First-principles data

- gaseous NH2Cl, name: chloroamine: ωB97M-V//ωB97X-D3(BJ) proportion of Cl 3p character in the extra electron's orbital at the fragmented anion geometry 93 %, proportion of N 2p character in the extra electron's orbital at the fragmented anion geometry 6 %, RMS radius of the excess-electron orbital in the fragmented anion 1.5 angstrom
- Al₂₁Pd₈ (I4₁/a): rev-vdW-DF2 maximum phonon frequency without LO-TO splitting 377 cm^-1, ZPE 0.038 eV per atom, phonon entropy at 298 K per mole of formula units 833.5 J/(mol K)
- bare (110)-oriented molybdenum surface, C atom (bonded to O and Ru, and to 3 Mo of the surface) of intact adsorbed RuCpEt(CO)2, adsorbed at a surface density of 0.89 × 10¹⁴ per cm²: RPBE ΔSCF on r²SCAN+rVV10 geometries (remark: not checked against measurements) core-level C 1s binding-energy shift (relative to C bonded to O and Ru in gaseous RuCpEt(CO)2, after adding the adsorbate-free surface's work function) -3.21 eV
- CsCl-type RuAl(110) / 28.6 O atoms nm⁻² / CsCl-type RuAl(110), bottom-up layer sequence, 0° between close-packed rows: r2SCAN (remark: an idealized interface; a lower structure may exist) Bader charge per area on the O (positive = electron loss) -50.4 e/nm²
- Ru (0001), bare, reaction HBpin → C6H12BO2* + H* (by C-H scission; HBpin = pinacolborane), 1.01 nm² surface unit cell: rev-vdW-DF2//r²SCAN+rVV10 (remark: not checked against measurements; other bonds change too) reaction energy with the products still adsorbed and the surface annealed, referenced to the separated reactants -1.92 eV
- palladium monosilicide (Pnma), at stoichiometry: r²SCAN + transition-state theory with r²SCAN vibrations (remark: this method missed its lab check on diffusion in compounds; a lower path may exist) Ea of the formula-unit net-transport diffusivity (not tracer) at 300 °C, ∥ a 2.41 eV, lg(D∥a/(cm²/s)) for net, non-tracer transport of complete formula units, T = 100 °C -34.2, lg(D∥a/(cm²/s)) for net, non-tracer transport of complete formula units, T = 300 °C -22.8, lg(D∥a/(cm²/s)) for net, non-tracer transport of complete formula units, T = 400 °C -19.6, D0 for net transport of whole formula units (not tracer), ∥ a 0.03 cm²/s, activation volume for net-transport (non-tracer) diffusion of whole formula units along the a axis 1.04 atomic volumes
- methylated amorphous SiO2 (a model of SiOCH), with 2.8 Si-CH3 and 1.4 OH per nm², reaction O-H* + Mo(NtBu)2(NMe2)2 → O-Mo(NtBu)2(NMe2)* + HNMe2 (Mo(NtBu)2(NMe2)2 = bis(tert-butylimido)bis(dimethylamido)molybdenum), 1.45 nm² cell, gas at 10 Pa: transition-state theory on rev-vdW-DF2//r²SCAN+rVV10 (remark: this method missed its lab check on sticking probabilities; one patch of a glass that a learned potential made; the slab may have a lower form) Arrhenius Ea of the reaction from the adsorbed state at 250 °C 0.13 eV, log10 of the first-order rate constant for reaction of the adsorbed species, in s⁻¹, at 250 °C 11.2, decadic logarithm of the reverse reaction rate constant, k in s⁻¹, at 250 °C 7.2, lg of the reactive collision probability at the surface at 250 °C -0.7
- ionization equilibrium [Zn(H₃SiO₄)(H₂O)₅]⁺ ⇌ H⁺ + [Zn(H₃SiO₄)(OH)(H₂O)₄] in aqueous media, ligand, in any protonation state: silicate: PBE0-D3(BJ)/SMD//B3LYP-D4 with no outer waters and a literature proton hydration energy (remark: the same calculation in ωB97M-V/SMD missed its lab check; the method's mean absolute error on like measurements is 4.1 log units) acid dissociation exponent at 25 °C 10.8
- a-InZnO (In:Zn = 1:2), O atom (bonded to 2 In and 1 Zn; to 2 In and 2 Zn without the defect; 3.46 Å from the defect) at an O vacancy holding one H (charge +1; as H on metal; the missing O was bonded to 1 In and 2 Zn; nearest metals Zn at 1.9 Å, In at 2.0 Å, Zn at 2.0 Å, In at 3.2 Å and Zn at 3.3 Å): LAK on r²SCAN geometries (remark: such values missed their lab check; a learned potential made the glass) ¹⁷O quadrupolar coupling constant C_Q 5.13 MHz
- SiF2 adsorbed on bare α-Al2O3(0001), coverage 0.73 per nm², intact: RPBE-D3//r²SCAN+rVV10 (remark: not checked against measurements; partly dissociated, with a bond stretched by over 18%; at best metastable, as a reacted form is lower in r2SCAN+rVV10) adsorption energy (negative if bound) -1.67 eV
- CdS (F-43m), inclusion of four hexagonally stacked layers on (111), both faces together: PBEsol on r²SCAN geometries (remark: not checked against measurements) planar fault energy -13.7 mJ/m²
- a-InGaZnO₄ with an OH site density of 6.9 sites/nm², bis(ethylcyclopentadienyl)ruthenium adsorbed, in-plane cell area 1.16 nm², pressure of the gas 10 Pa: transition-state theory on optB88-vdW//r²SCAN+rVV10 (remark: not checked against measurements; crowded by its periodic images; one patch of a glass that a learned potential made; the slab has a lower form) base-10 logarithm of the equilibrium fractional coverage of the intact adsorbate at 250 °C, without reactions -1.3